Calculations on SiMe3(OMe) adsorbed on diamond(100)-(2×1), with one H on each dimer atom (coverage 0.99 per nm², intact) with ωB97M-V//r²SCAN+rVV10 (remark: not checked against measurements) yield an adsorption energy, defined as E(adsorbate/surface) − E(surface) − E(free adsorbate) of -0.52 eV.
With ωB97M-V//r²SCAN+rVV10, we obtain for CO2 on Si(100)-(2×1) with each dimer atom capped by a single H (adsorbed without dissociation, 0.85/nm²) (remark: not checked against measurements; at best metastable, as a reacted form is lower in r2SCAN+rVV10) an adsorption energy, defined as E(adsorbate/surface) − E(surface) − E(free adsorbate) of -0.20 eV.
With ωB97M-V//r²SCAN+rVV10, we obtain for HfI4/α-quartz SiO2(0001), geminal silanol density 9.7 nm⁻² (adsorbed without dissociation, 0.70/nm²) (remark: the same calculation in r2SCAN+rVV10 missed its lab check) an adsorption energy, defined as E(adsorbate/surface) − E(surface) − E(free adsorbate) of -1.09 eV.
Calculations on SiH2F2(ads) on Ir(211) with optB88-vdW//rev-vdW-DF2 (remark: the same calculation in rev-vdW-DF2 missed its lab check; some starts fell apart, so it may be short-lived) yield an energy of adsorption (negative = exothermic) of -0.38 eV and a formation energy referenced to gas-phase HF, SiH4 and H2 of -2.97 eV.
With RPBE//rev-vdW-DF2, we obtain for SiClI3 surface species on an MoSi2(112) slab (tetragonal, Si-terminated) (remark: the same calculation in rev-vdW-DF2 missed its lab check; an adsorbate has partly split) an energy of adsorption (negative = exothermic) of -0.68 eV and a formation energy w.r.t. HCl(g) + SiH4(g) + HI(g) + H2(g) of -3.08 eV.
Calculations on adsorbed AlCl3 on amorphous Al2O3 at an OH coverage of 7.2 groups per nm² (adsorbed without dissociation, 0.90/nm²) with r²SCAN+rVV10 (remark: not checked against measurements; one small patch, and a learned potential made the glass; counts from the monomer, though the vapour can be largely dimers; the surface is metastable, as it has a lower form; a bond of the surface opens) yield an adsorption energy, defined as E(adsorbate/surface) − E(surface) − E(free adsorbate) of -2.77 eV.
With RPBE//rev-vdW-DF2, we obtain for BH2Cl(ads) on Mo(111) (remark: the same calculation in rev-vdW-DF2 missed its lab check; some starts fell apart, so it may be short-lived) an energy of adsorption (negative = exothermic) of -1.86 eV and a formation energy referenced to gas-phase BH3, HCl and H2 of -2.74 eV.
With rev-vdW-DF2, we obtain for SiO adsorbed on the Co/Si termination of CoSi(100) (remark: this method missed its lab check) an energy of adsorption (negative = exothermic) of -2.54 eV and a formation energy referenced to gas-phase H2O, SiH4 and H2 of -1.24 eV.